HSE06 with a spin-orbit shift run on WS2/BiTeBr heterobilayer finished: calculated E_g(BiTeBr) = 1.226 eV, calculated E_g(WS2) = 2.044 eV
HSE06 with a spin-orbit shift run on TeO2/BiITe heterobilayer finished: calculated E_g(BiITe) = 0.974 eV, calculated E_g(TeO2) = 3.665 eV
HSE06 with a spin-orbit shift run on PtSe2/BiTeCl heterobilayer (remark: unreliable, as it has next to no gap) finished: calculated E_g(BiTeCl) = 1.337 eV, calculated E_g(PtSe2) = 1.741 eV
HSE06 with a spin-orbit shift run on TiNBr on Bi2Te2Se (remark: unreliable, as it has next to no gap) finished: calculated E_g(Bi2Te2Se) = 0.506 eV, calculated E_g(TiNBr) = 1.597 eV
HSE06 with a spin-orbit shift run on GeBi2Te4/ZnPS3 heterobilayer finished: calculated E_g(ZnPS3) = 3.430 eV, calculated E_g(GeBi2Te4) = 0.532 eV
HSE06 with a spin-orbit shift run on PbBi2Te4/GaTe heterobilayer finished: calculated E_g(GaTe) = 2.105 eV, calculated E_g(PbBi2Te4) = 0.449 eV
HSE06 with a spin-orbit shift run on PbI2/Mo0.75W0.25S2 heterobilayer finished: calculated E_g(Mo0.75W0.25S2) = 2.064 eV, calculated E_g(PbI2) = 2.450 eV
HSE06 with a spin-orbit shift run on PbI2/Mo0.25W0.75S2 heterobilayer finished: calculated E_g(Mo0.25W0.75S2) = 2.048 eV, calculated E_g(PbI2) = 2.450 eV
HSE06 with a spin-orbit shift run on PbI2 on PtSe2 finished: calculated E_g(PtSe2) = 1.741 eV, calculated E_g(PbI2) = 2.450 eV
HSE06 with a spin-orbit shift run on BiClTe/GaSe heterobilayer finished: calculated E_g(GaSe) = 2.983 eV, calculated E_g(BiClTe) = 1.337 eV
HSE06 with a spin-orbit shift run on ZrNBr/BiClTe heterobilayer finished: calculated E_g(BiClTe) = 1.337 eV, calculated E_g(ZrNBr) = 2.579 eV
HSE06 with a spin-orbit shift run on ZrNBr/BiITe heterobilayer finished: calculated E_g(BiITe) = 0.974 eV, calculated E_g(ZrNBr) = 2.579 eV
HSE06 with a spin-orbit shift run on WSe2/PbBi2Te4 heterobilayer finished: calculated E_g(PbBi2Te4) = 0.449 eV, calculated E_g(WSe2) = 1.720 eV
HSE06 with a spin-orbit shift run on SnSe2/BiTeI heterobilayer finished: calculated E_g(BiTeI) = 0.974 eV, calculated E_g(SnSe2) = 1.452 eV
HSE06 with a spin-orbit shift run on PtSeS/BiOBr heterobilayer finished: calculated E_g(BiOBr) = 3.008 eV, calculated E_g(PtSeS) = 2.111 eV
HSE06 with a spin-orbit shift run on PbI2/MoSe2 heterobilayer finished: calculated E_g(MoSe2) = 1.795 eV, calculated E_g(PbI2) = 2.450 eV
HSE06 with a spin-orbit shift run on MoSeS/Bi2Se3 heterobilayer finished: calculated E_g(Bi2Se3) = 0.792 eV, calculated E_g(MoSeS) = 1.938 eV
HSE06 with a spin-orbit shift run on Mo0.5W0.5Se2 on BiITe finished: calculated E_g(BiITe) = 0.974 eV, calculated E_g(Mo0.5W0.5Se2) = 1.759 eV
HSE06 with a spin-orbit shift run on PbI2 on phosphorene finished: calculated E_g(phosphorene) = 1.554 eV, calculated E_g(PbI2) = 2.450 eV
HSE06 with a spin-orbit shift run on Bi2Se3/GaS heterobilayer finished: calculated E_g(GaS) = 3.297 eV, calculated E_g(Bi2Se3) = 0.792 eV
HSE06 with a spin-orbit shift run on BiTeBr/PbI2 heterobilayer finished: calculated E_g(PbI2) = 2.450 eV, calculated E_g(BiTeBr) = 1.226 eV
HSE06 with a spin-orbit shift run on Bi2Te2S/phosphorene heterobilayer finished: calculated E_g(phosphorene) = 1.554 eV, calculated E_g(Bi2Te2S) = 0.576 eV
HSE06 with a spin-orbit shift run on BiTeCl on InSe finished: calculated E_g(InSe) = 2.388 eV, calculated E_g(BiTeCl) = 1.337 eV
HSE06 with a spin-orbit shift run on MoSeS/BiTeCl heterobilayer finished: calculated E_g(BiTeCl) = 1.337 eV, calculated E_g(MoSeS) = 1.938 eV
HSE06 with a spin-orbit shift run on PbI2/GeBi2Te4 heterobilayer finished: calculated E_g(GeBi2Te4) = 0.532 eV, calculated E_g(PbI2) = 2.450 eV
HSE06 with a spin-orbit shift run on CdI2/PbI2 heterobilayer finished: calculated E_g(PbI2) = 2.450 eV, calculated E_g(CdI2) = 3.116 eV
HSE06 with a spin-orbit shift run on GeH/PbI2 heterobilayer finished: calculated E_g(PbI2) = 2.450 eV, calculated E_g(GeH) = 1.952 eV
HSE06 with a spin-orbit shift run on PbBi2Te4/WSi2N4 heterobilayer finished: calculated E_g(WSi2N4) = 2.730 eV, calculated E_g(PbBi2Te4) = 0.449 eV
HSE06 with a spin-orbit shift run on BiITe/ZrNCl heterobilayer finished: calculated E_g(ZrNCl) = 2.881 eV, calculated E_g(BiITe) = 0.974 eV
HSE06 with a spin-orbit shift run on Bi2Se3/WS2 heterobilayer finished: calculated E_g(WS2) = 2.044 eV, calculated E_g(Bi2Se3) = 0.792 eV
HSE06 with a spin-orbit shift run on BiClTe/GaS heterobilayer finished: calculated E_g(GaS) = 3.297 eV, calculated E_g(BiClTe) = 1.337 eV
HSE06 with a spin-orbit shift run on Mo0.75W0.25Se2 on BiITe finished: calculated E_g(BiITe) = 0.974 eV, calculated E_g(Mo0.75W0.25Se2) = 1.776 eV